| Crystal | Symmetry | System | Theory | Remark | Result |
|---|---|---|---|---|---|
| tetragonal Li4RhH4 | I4/m | O_H, 1 in 16 | PBEsol | - | near-Fermi-level density of states (DOS, window half-width ≈ 0.4 eV) 0.135 states/eV per atom |
| triclinic Cu2Al3 | P-1 | V_Cu (q = 0), 35-atom cell | r2SCAN | - | near-Fermi-level density of states (DOS, window half-width ≈ 0.4 eV) 0.317 states/eV per atom |
| hexagonal WHfSe2Te2 | P-6m2 | Bi_Te, 1 in 8 | r²SCAN+D3(BJ) | doubtful: the cell's symmetry or starting geometry may have kept it from a lower structure | near-Fermi-level density of states (DOS, window half-width ≈ 0.4 eV) 0.438 states/eV per atom |
| W3GeSi5 | Cm | As substituting for Si (site 1 of 5), 1 in 15 | PBE | - | near-Fermi-level density of states (DOS, window half-width ≈ 0.4 eV) 0.184 states/eV per atom |
| cubic silver(I) arsenate (Ag3AsO4) | P-43n | Si_As, 1 in 4 | r2SCAN | doubtful | near-Fermi-level density of states (DOS, window half-width ≈ 0.4 eV) 0.191 states/eV per atom |
| hexagonal LiYGa4 | P-6m2 | - | PBE | - | near-Fermi-level density of states (DOS, window half-width ≈ 0.4 eV) 0.135 states/eV per atom |
| Hf5C2N3 | C2/m | S substituting for C, 1 in 6 | rev-vdW-DF2 | - | near-Fermi-level density of states (DOS, window half-width ≈ 0.4 eV) 0.258 states/eV per atom |
| ε-Fe2N-type ditungsten carbide | - | S_C (site 1 of 2), 1 in 9 | PBEsol | - | near-Fermi-level density of states (DOS, window half-width ≈ 0.4 eV) 0.464 states/eV per atom |
| hexagonal LaGa2 | P6/mmm | N_i (q = 0), 24-atom cell | r²SCAN+D4 | - | near-Fermi-level density of states (DOS, window half-width ≈ 0.4 eV) 0.406 states/eV per atom |
| rhombohedral NbSiC2 | R3m | P_C (3-fold site), 1 in 14 | PBE | - | near-Fermi-level density of states (DOS, window half-width ≈ 0.4 eV) 0.387 states/eV per atom |
| rhombohedral AlCu | R-3m | Cu_Al (q = 0), 32-atom cell | PBE | doubtful | near-Fermi-level density of states (DOS, window half-width ≈ 0.4 eV) 0.329 states/eV per atom |
| TiInO3 | R3c | - | PBE | - | near-Fermi-level density of states (DOS, window half-width ≈ 0.4 eV) 0.494 states/eV per atom; DOS spin polarization near E_F 51.58 %; largest single-site spin moment (m_max) 0.418 μ_B |
| trigonal ZrWS3Se | P3m1 | V_W (q = 0), 24-atom cell | GFN1-xTB (tight binding) | doubtful: it relaxed to a cell whose proportions differ from the given one's by over 8% | near-Fermi-level density of states (DOS, window half-width ≈ 0.4 eV) 0.508 states/eV per atom |
| hexagonal Hf2TaNbN4 | P-6m2 | Sn_Hf, 1 in 8 | SCAN | - | near-Fermi-level density of states (DOS, window half-width ≈ 0.4 eV) 0.329 states/eV per atom |
| tetragonal lithium iron arsenide (LiFeAs) | P4/nmm | V_Li (q = 0), 24-atom cell | PBE | - | near-Fermi-level density of states (DOS, window half-width ≈ 0.4 eV) 0.624 states/eV per atom; DOS spin polarization near E_F -32.31 %; total magnetic moment per cell 3.107 μ_B; largest single-site spin moment (m_max) 0.826 μ_B |
| trigonal InAuSb2 | P3m1 | Ga_Au, 1 in 9 | r2SCAN | - | near-Fermi-level density of states (DOS, window half-width ≈ 0.4 eV) 0.548 states/eV per atom |